DFT-LDA run on orthorhombic ZnHgMg₂Te₂S₂ [Fmm2] (remark: doubtful: it includes the strain energy of another functional's geometry) finished: mixing energy relative to Mg₂HgZnS₄ and Mg₂HgZnTe₄ in the I-42m structure = 44.46 meV/atom
DFT-LDA run on monoclinic ZnHgMg₂TeS₃ [Cm] (remark: doubtful: it includes the strain energy of another functional's geometry) finished: mixing energy relative to Mg₂HgZnS₄ and Mg₂HgZnTe₄ in the I-42m structure = 28.32 meV/atom